Computed values

orthorhombic sodium palladium gold oxide NaPdAuO4 (space group Imma, #74) / r²SCAN+SOC / energy separation of the spin-split valence bands 0.00 meV / valence-band spin-splitting constant 0.00 eV Å / CB spin splitting 0.00 meV / spin-splitting strength α in the conduction band 0.00 eV Å
orthorhombic rubidium gadolinium zinc telluride RbGdZnTe3 (space group Cmcm, #63) / r²SCAN+rVV10 / C11 58.2 GPa / C12 14.2 GPa / C13 9.2 GPa / C22 27.3 GPa / C23 9.9 GPa / C33 66.8 GPa
CsCr(AsO4)2 (space group C2/m) / r²SCAN+U / magnetic polarization J 0.061 T
orthorhombic trimanganese carbide (space group Pnma, #62) / r2SCAN / 3d orbital population per Mn atom (occupied states) 5.6 / centroid of the occupied Mn 3d PDOS (EF = 0) -2.70 eV / 2p orbital population per C atom (occupied states) 3.6 / centroid of the occupied C 2p PDOS (EF = 0) -4.85 eV
orthorhombic NiGeO3 (space group Pmma, #51) / r²SCAN+U / hull distance 118 meV per atom / ρ 5.39 g/cm3
triclinic C20H24N6NiO4 (space group P-1, #2) / r²SCAN+rVV10 / effective electron mass at 13° to the b* axis 5.3 m_e / electron mass 16° off the c-axis 20 m_e / CB effective mass me* at 18° from the a* direction 47 m_e
orthorhombic barium manganese sulfide Ba2MnS3 (space group Cmcm, #63) / r2SCAN / average spin moment ms per Mn site including the moments it induces 4.91 Bohr magnetons
cubic RuAl12 intermetallic (space group Im-3, #204) / r2SCAN / volume per atom 16.0 Å^3/atom
tetragonal lanthanum rhodium silicide LaRh2Si2 (space group P4/nmm, #129) / r2SCAN / absorption cross section per unit volume of a small sphere in water from 400 to 700 nm 20 μm²/μm³ / absorption cross section per unit volume of a small sphere in water from 700 to 1350 nm 6.4 μm²/μm³
orthorhombic TlTeF5 (space group Pnma, #62) / r²SCAN+rVV10 / average Bader volume of Tl 27.1 Å^3 / average Bader volume of Te 15.5 Å^3 / average Bader volume of F 14.6 Å^3
orthorhombic TlLiTeS3 (space group Cmcm, #63) / r2SCAN / 3p orbital population per S atom (occupied states) 4.7 / centroid of the occupied S 3p PDOS (EF = 0) -2.38 eV
orthorhombic yttrium platinum silicide Y2PtSi3 (space group Fmmm, #69) / r2SCAN / calculated band gap including spin-orbit coupling 0.00 eV